- bare Mo(110) versus β-Si3N4(0001) with 6.0 OH and 6.0 NH per nm², initial uptake of bis(acetylacetonato)dioxomolybdenum with no inhibitor, partial pressure of the precursor: 10 Pa: transition-state theory on r2SCAN+rVV10 (no better than guessing on published processes) (remark: this method missed its lab check on sticking probabilities; first steps on ideal surfaces, not a film's selectivity; the slab has a lower form; this approach missed its lab check on selectivity; uptake on Mo(110) may be too high) base-10 logarithm of the Mo(110)-to-hydroxylated-Si3N4 uptake rate ratio at 150 °C 0.2, base-10 logarithm of the Mo(110)-to-hydroxylated-Si3N4 uptake rate ratio at 250 °C 1.1, base-10 logarithm of the Mo(110)-to-hydroxylated-Si3N4 uptake rate ratio at 350 °C 2.0